crystal & space group & functional & magnetic moment [Bohr magnetons per atom] \\
\hline
Fe$_{2}$O$_{9}$Sr$_{3}$Zr & P4/mmm & r²SCAN & 0.5 \\
FeIn$_{3}$Mn$_{2}$ & P4/mmm & GGA-PBEsol & 0.4 \\